Computed values

Within DFT (r2SCAN), orthorhombic SnGeHfSiO8 in #44 is found to have a mixing energy relative to SnGeSi2O8 and SnGeHf2O8 in the Imm2 structure of 37.63 meV atom⁻¹.